DFT results

At the r2SCAN+rVV10 level, PuCI [#12] shows a nearest-neighbour spacing d(C–C) of 1.34 Å, a distance between the nearest plutonium and carbon atoms of 2.35 Å and a distance between the nearest plutonium and iodine atoms of 3.12 Å.